Computed values

| Compound | Symmetry | Case | Theory | Result |
|---|---|---|---|---|
| monoclinic Au$_5$Ga$_2$Ge$_2$ | C2/m | - | r²SCAN+SOC | density of states within about 0.4 eV of the Fermi level 0.344 states/eV per atom |
| CsCl-type RhIn | Pm-3m | Ni substituting for Rh, 25% Ni | optB88-vdW | density of states within about 0.4 eV of the Fermi level 0.569 states/eV per atom |
| rhombohedral Ag$_3$AlCu$_3$ | R3m | - | r2SCAN meta-GGA | density of states within about 0.4 eV of the Fermi level 0.267 states/eV per atom |
| NiAg8 | I4/mmm | - | DFT-LDA | density of states within about 0.4 eV of the Fermi level 0.446 states/eV per atom |
| cubic IrNb$_3$ | Pm$\bar{3}$n | substitutional Lu impurity at the Ir site, dopant: Lu, 25% | r2SCAN meta-GGA | density of states within about 0.4 eV of the Fermi level 0.822 states/eV per atom |
| orthorhombic Ag$_5$Al$_7$ | Cmmm | substitutional Sn impurity at the Al site (next to 7 Ag and 5 Al), dopant: Sn, 7.14% | HSE06 hybrid DFT | density of states within about 0.4 eV of the Fermi level 0.283 states/eV per atom |
| orthorhombic Au$_2$Ga$_2$Y | Cmme | - | HSE06 hybrid DFT | density of states within about 0.4 eV of the Fermi level 0.356 states/eV per atom |
| hexagonal AlSc$_2$ | P6$_3$/mmc | substitutional Ga impurity at the Al site, 1 out of 12 | DFT (PBEsol) | density of states within about 0.4 eV of the Fermi level 1.111 states/eV per atom |
| trigonal C$_3$In$_2$N$_3$Ti$_8$ | P$\bar{3}$m1 | - | DFT-LDA | density of states within about 0.4 eV of the Fermi level 0.351 states/eV per atom |
| NbPd5Al | P4/mmm | - | HSE06 hybrid DFT | density of states within about 0.4 eV of the Fermi level 0.289 states/eV per atom |
| TiTa2Ru6Al3 | P-3m1 | neutral Ta vacancy, 36-atom cell | SG4 | density of states within about 0.4 eV of the Fermi level 0.668 states/eV per atom |
| tetragonal Cu$_2$NiPt | I4/mmm | substitutional Zn impurity at the Ni site, 1 out of 8 | r²SCAN+rVV10 | density of states within about 0.4 eV of the Fermi level 1.085 states/eV per atom |
| tetragonal Pd$_2$Ti | I4/mmm | - | BEEF-vdW | density of states within about 0.4 eV of the Fermi level 0.652 states/eV per atom |
| orthorhombic B$_4$HfTi$_2$ | Immm | substitutional Zr impurity at the Ti site, 1 out of 10 | MS0 | density of states within about 0.4 eV of the Fermi level 0.342 states/eV per atom |
| tetragonal Ge$_2$Nb$_2$Ti | P4/mbm | neutral vacant Nb site, simulation box of 30 atoms | DFT-LDA | density of states within about 0.4 eV of the Fermi level 0.525 states/eV per atom |
| tetragonal dinickel boride | I4/mcm | substitutional Hf impurity at the Ni site, 1 out of 16 | DFT (PBEsol) | density of states within about 0.4 eV of the Fermi level 0.526 states/eV per atom |
| WVS3Se | P3m1 | - | HSE06+D3(BJ) | density of states within about 0.4 eV of the Fermi level 0.077 states/eV per atom; spin polarisation near the Fermi level -17.33 %; largest spin moment on one atom 1.055 μB |
| tetragonal InPt$_2$ScSr | I$\bar{4}$m2 | substitutional Zr impurity at the Sc site, 1 out of 5 | r²SCAN+D3(BJ)-ATM | density of states within about 0.4 eV of the Fermi level 0.636 states/eV per atom |
| orthorhombic N$_4$Ti$_3$V | Cmmm | - | HSE06 hybrid DFT | density of states within about 0.4 eV of the Fermi level 0.346 states/eV per atom |
| tetragonal As$_2$AuBaPt | P4/nmm | - | HSE12s | density of states within about 0.4 eV of the Fermi level 0.272 states/eV per atom |
| monoclinic Au$_2$GaTe$_3$ | Cc | substitutional I impurity at the Te site (site 3 of 3), 1 out of 18 | r²SCAN+SOC | density of states within about 0.4 eV of the Fermi level 0.354 states/eV per atom |
| orthorhombic Ga$_2$SnY$_5$ | Fmmm | neutral vacant Ga site, simulation box of 32 atoms | r²SCAN+D3(BJ)+SOC | density of states within about 0.4 eV of the Fermi level 0.935 states/eV per atom |
| cubic AsNi$_2$ | Fm$\bar{3}$m | substitutional Fe impurity at the Ni site, 1 out of 16 | DFT-LDA | density of states within about 0.4 eV of the Fermi level 0.786 states/eV per atom; largest spin moment on one atom 0.840 μB |
| PtSeTe | C2/m | neutral Te-on-Se antisite (site 2 of 2), 36-atom cell | r²SCAN+D3(BJ) | density of states within about 0.4 eV of the Fermi level 0.317 states/eV per atom |